DFT results

With r2SCAN+rVV10 with HSE06 band edges, we obtain for SrTe (100) (Fm3̄m) on Ag₂O (100) (Pn3̄m) a barrier height for holes going from SrTe to Ag₂O of 0.684 eV and a barrier height for electrons going from Ag₂O to SrTe of 1.85 eV. Calculations on C2/c ZrMo2O8(20-1) on R-3m CdCl2(0001) with r2SCAN+rVV10 with HSE06 band edges yield a barrier height for holes going from ZrMo₂O₈ to CdCl₂ of -0.639 eV and a barrier height for electrons going from CdCl₂ to ZrMo₂O₈ of -1.17 eV. Calculations on SrTiO₃ (100) (Pm3̄m) on NaMgAs (001) (P4/nmm) with r2SCAN+rVV10 with HSE06 band edges yield a barrier height for holes going from SrTiO₃ to NaMgAs of -3.20 eV and a barrier height for electrons going from NaMgAs to SrTiO₃ of -1.62 eV. With r2SCAN+rVV10 with HSE06 band edges, we obtain for Ca₄Sb₂O (001) (I4/mmm) on CdO (100) (Fm3̄m) a barrier height for holes going from Ca₄Sb₂O to CdO of 1.62 eV and a barrier height for electrons going from CdO to Ca₄Sb₂O of 2.10 eV. Calculations on ScAlO₃ (100) (Pnma) on SiO₂ (011̄1) (P3₂21) with r2SCAN+rVV10 with HSE06 band edges yield a barrier height for holes going from ScAlO₃ to SiO₂ of 0.750 eV and a barrier height for electrons going from SiO₂ to ScAlO₃ of -0.579 eV. With r2SCAN+rVV10 with HSE06 band edges, we obtain for Pm-3m BaSnO3(100) on F-43m CdSe(110) a barrier height for holes going from BaSnO₃ to CdSe of -1.97 eV and a barrier height for electrons going from CdSe to BaSnO₃ of -0.777 eV. With r2SCAN+rVV10 with HSE06 band edges, we obtain for P4/nmm TmOI(001) on F-43m GaAs(110) (remark: 4f levels left out) a barrier height for holes going from TmOI to GaAs of -1.54 eV and a barrier height for electrons going from GaAs to TmOI of 1.16 eV. With r2SCAN+rVV10 with HSE06 band edges, we obtain for P42/mnm GeO2(110) on P3121 BaZnO2(01-12) a barrier height for holes going from GeO₂ to BaZnO₂ of -0.962 eV and a barrier height for electrons going from BaZnO₂ to GeO₂ of -1.19 eV. With r2SCAN+rVV10 with HSE06 band edges, we obtain for Ba₃SiO₅ (112) (I4/mcm) on ZnS (110) (F4̄3m) a barrier height for holes going from Ba₃SiO₅ to ZnS of 1.68 eV and a barrier height for electrons going from ZnS to Ba₃SiO₅ of 3.21 eV. Calculations on GeTe (112̄0) (R3m) on MgV₂O₆ (001) (C2/m) with r2SCAN+rVV10 with HSE06 band edges yield a barrier height for holes going from GeTe to MgV₂O₆ of 3.03 eV and a barrier height for electrons going from MgV₂O₆ to GeTe of -0.249 eV. With r2SCAN+rVV10 with HSE06 band edges, we obtain for GaSe (0001) (P6₃/mmc) on GeSb₂Te₄ (0001) (R3̄m) a barrier height for holes going from GaSe to GeSb₂Te₄ of -0.792 eV and a barrier height for electrons going from GeSb₂Te₄ to GaSe of 0.774 eV. With r2SCAN+rVV10 with HSE06 band edges, we obtain for K₂PtCl₆ (110) (Fm3̄m) on RuSi (110) (P2₁3) a barrier height for holes going from K₂PtCl₆ to RuSi of -2.27 eV and a barrier height for electrons going from RuSi to K₂PtCl₆ of -0.0368 eV.